{"formula": "Ti2IrGe2", "sg": "P4/mbm", "xc": "r2SCAN", "density of states within about 0.2 eV of the Fermi level [states/eV per atom]": 0.537}
{"formula": "ZrNb3Si2", "sg": "Fmm2", "case": "+1% biaxial strain in the (010) plane", "xc": "PBEsol", "density of states within about 0.2 eV of the Fermi level [states/eV per atom]": 0.677, "energy relative to the unstrained cell [meV/atom]": 3.415, "mean in-plane stress, positive in tension [GPa]": 3.452}
{"formula": "Ir2Co7Ni", "sg": "P3m1", "case": "under 20 GPa", "xc": "r²SCAN-L", "density of states within about 0.2 eV of the Fermi level [states/eV per atom]": 0.930, "spin polarisation near the Fermi level [%]": -21.23, "largest spin moment on one atom [μB]": 1.701}
{"formula": "Mg7Tl", "sg": "P-6m2", "xc": "PBEsol+D3", "density of states within about 0.2 eV of the Fermi level [states/eV per atom]": 0.406}